Formula; System; Method; Remark; Result
clean CoSi2(111) surface with Si–Co–Si trilayer termination; "surface Si atom (bonded to 3 Co and 2 Si, and to N of the adsorbate; 0.1 Å above the adsorbate-free surface's top heavy atom; one of 3 alike) beside intact adsorbed Hf(NMe2)4, coverage 0.91 × 10¹⁴ cm⁻²"; PBEsol ΔSCF on r²SCAN+rVV10 geometries; its lab check passed, but had no case like this; "Si 2p3/2 binding energy (referenced to the Fermi level, calibrated to one measured line) 99.53 eV; silicon 2p3/2 core-electron binding energy shift (ΔCEBE) from the same level in the substrate -0.04 eV"
bare Si(100) p(2×2) surface with tilted dimers; "surface Si atom (bonded to 3 Si, and to Al of the adsorbate; 0.1 Å below the adsorbate-free surface's top heavy atom; one of 2 alike) beside reacted AlEt3 (split into C4H10Al (on Si) and C2H5 (on Si)), coverage 0.85 × 10¹⁴ cm⁻²"; r²SCAN ΔSCF on r²SCAN+rVV10 geometries; "its lab check passed, but had no case like this; other products may be lower"; "binding energy Eb of the silicon 2p3/2 level with respect to the vacuum level of the surface without adsorbates (calibrated to one measured line) 103.64 eV; silicon 2p3/2 core-electron binding energy shift (ΔCEBE) from the same level in the substrate -0.60 eV; Si 2p3/2 XPS shift due to initial-state effects, measured from the substrate's own peak -0.62 eV; final-state term of ΔEB(Si 2p3/2) relative to the substrate peak 0.02 eV"
Si0.5Ge0.5(100), with OH on each dimer's Si and H on its Ge, on alternate sides of the row; "surface Si atom (bonded to 3 Ge, and to O of the adsorbate; 2.8 Å below the adsorbate-free surface's top heavy atom) beside reacted H2O2 (split into O (on Si), OH (on Si) and H2O (with OH from the slab, with no bond to the surface)), coverage 0.82 per nm²"; r²SCAN ΔSCF on r²SCAN+rVV10 geometries; "one random arrangement of the alloy; other products may be lower"; "binding energy Eb of the silicon 2p3/2 level with respect to the vacuum level of the surface without adsorbates (calibrated to one measured line) 104.55 eV; silicon 2p3/2 core-electron binding energy shift (ΔCEBE) from the same level in the substrate 0.92 eV; Si 2p3/2 XPS shift due to initial-state effects, measured from the substrate's own peak 0.62 eV; final-state term of ΔEB(Si 2p3/2) relative to the substrate peak 0.30 eV"
(101)-oriented α-cristobalite SiO2 with a single-silanol surface concentration of 4.9 × 10¹⁴ cm⁻²; "surface Si atom (bonded to 3 O, and to Al of the adsorbate; 1.7 Å below the adsorbate-free surface's top heavy atom) beside reacted AlCl (turned into AlClHO (with OH from the slab, on O and Si)), coverage 0.61 × 10¹⁴ cm⁻²"; PBEsol ΔSCF on r²SCAN+rVV10 geometries; "its lab check passed, but had no case like this; other products may be lower"; "binding energy Eb of the silicon 2p3/2 level with respect to the vacuum level of the surface without adsorbates (calibrated to one measured line) 107.35 eV; silicon 2p3/2 core-electron binding energy shift (ΔCEBE) from the same level in the substrate -1.05 eV"